Simulation summary

Formula, Case, Functional, Remark, Result
Al-doped Σ7 (0001) twist grain boundary in hcp Ru, solute coverage of one atom per 1.33 nm², PBEsol, only its sign in r2SCAN was checked against measurements, "solute-induced change in the work of separation per solute atom in the Rice-Wang model, lowest-energy site on either fracture surface (negative = embrittling) -0.60 eV"
gaseous Ir(MeCp)(chd), "name: (1,3-cyclohexadiene)(methylcyclopentadienyl)iridium", B2GP-PLYP-D3(BJ)//ωB97X-D3(BJ), not checked against measurements; the ion is at best metastable, "electron affinity (adiabatic, anion rearranged) -0.94 eV; anion vertical detachment energy (after anion rearrangement) 1.20 eV"
gaseous IrCp(OH2), name: aqua(cyclopentadienyl)iridium, r2SCAN-D4//ωB97X-D3(BJ), a ground state's spin is unsure, electronic energy of the singlet state with respect to the triplet state 0.21 eV
the Si-terminated fluorite NiSi2(111) / 8 O atoms per nm² / Si-terminated fluorite NiSi2(111) junction, "listed from the bottom up, close-packed rows parallel, the two leads twinned", r2SCAN, an idealized interface, "electrons lost per unit area by the O (Bader analysis, negative if gained) -13.5 e/nm²"
amorphous In-Ga-Zn oxide (In:Ga:Zn = 10:1:1), "In atom (bonded to 5 O and 1 H; to 6 O without the defect; 2.08 Å from the defect) at an O vacancy holding one H (charge +1; as H on metal; the missing O was bonded to 4 In; nearest metals In at 2.0 Å, In at 2.3 Å, In at 2.6 Å, In at 2.7 Å and Ga at 3.4 Å)", HSE06 on r2SCAN geometries, "such values missed their lab check, which had only other elements; a learned potential made the glass", quadrupole coupling constant C_Q of ¹¹⁵In -97 MHz
HfCl4 adsorbate on the clean (111) surface of nickel, molecularly adsorbed at 1.20 per nm², rev-vdW-DF2, -, closest bonding distance of adsorbate Hf to surface Ni 2.29 angstrom
"SiC (4H polytype, (0001) surface, one OH bound to each top Si)", "reaction Mo(CO)6 → Mo(CO)5* + CO, A = 0.98 nm², P = 10 Pa", transition-state theory on rev-vdW-DF2//r2SCAN+rVV10, this method missed its lab check on sticking probabilities; on the hexagonally stacked one of this polytype's two terraces, "log10 of the site-normalised net rate (s⁻¹) at 150 °C, parallel reactions not considered -14.7; log10 of the site-normalised net rate (s⁻¹) at 250 °C, parallel reactions not considered -11.8; log10 of the site-normalised net rate (s⁻¹) at 350 °C, parallel reactions not considered -9.8; log10 of the site-normalised net rate (s⁻¹) at 450 °C, parallel reactions not considered -8.3"
a-Al2O3 slab with 7.2 surface OH per nm², "reaction Ru(tmm)(CO)3 → Ru(tmm)(CO)2* + CO (Ru(tmm)(CO)3 = tricarbonyl(trimethylenemethane)ruthenium) at a full inhibitor layer of (dimethylamino)trimethylsilane (bound by SiMe3(NMe2) + H* → SiC3H9* + C2H7N; 2.7 per nm²), A = 1.11 nm², P = 10 Pa", transition-state theory on HSE06-D3(BJ)//r2SCAN+rVV10, "not checked against measurements; a higher saddle may lie on the way; from a constrained structure, not a true saddle; one patch of a glass that a learned potential made; the slab has a lower form; with estimated vibrations", "log10 of the site-normalised net rate (s⁻¹) at 150 °C, parallel reactions not considered -32.2; log10 of the site-normalised net rate (s⁻¹) at 250 °C, parallel reactions not considered -26.1; log10 of the site-normalised net rate (s⁻¹) at 350 °C, parallel reactions not considered -22.0"